Simulation summary

GaAl₃Ba₂O₈ in No. 143 by HSE06 (remark: doubtful: the cell and its end members may not have kept one structure) -> energy of mixing from BaAl2O4 and BaGa2O4 in the P6322 structure 1.460 meV/atom